DFT results

Crystal & Case & Method & Ground-state partial charge on arsenic from Bader analysis [e] & Change in As Bader charge relative to the perfect crystal [e] \\
\hline
CuAu-type InGaAs2 & Pd atom occupying a Ga lattice site, In and Ga in alternate (001) planes (the real alloy is mostly random), charge -1, atom: As with 1 Ga at 2.42 Å, 1 Pd at 2.44 Å and 2 In at 2.63 Å, 2.4 Å from the defect & r²SCAN & -0.48 & 0.21 \\